We ran RPBE on diffusion of the Si self-interstitial along the Σ11 (113)[1-10] symmetric tilt grain boundary in fluorite CoSi2 (remark: not checked against measurements; the defect's lowest form includes an antisite, and might come apart) and found that its E_seg relative to the same defect in bulk CoSi2 (negative = bound) is -0.36 eV.